Calculated properties

r²SCAN+rVV10 run on copper vanadium sulfide (Cu3VS3) (C2/m) finished: density = 5.04 g/cm³, cohesive energy = 4.32 eV/atom, states at Fermi level = 0.304 per eV per atom
r²SCAN run on Ti5Co8Rh2In5 intermetallic (I4/mmm) finished: volume = 14 Å³ per atom
r²SCAN run on Nb2Be17 intermetallic (I4/mcm) finished: density = 3.08 g/cm³, cohesive energy = 4.05 eV/atom, states at Fermi level = 0.115 per eV per atom [experiment: Nb2Be17 (hR19, R-3m): density 3.23 g/cm³]
r²SCAN+U run on barium nickel hafnium oxide (BaNi2HfO6) (P1) (remark: the magnetic order is undecided) finished: largest atomic moment = 1.70 μB, magnetisation = 0.05 T, lead of parallel spins over the best other order = -34.5 meV per magnetic atom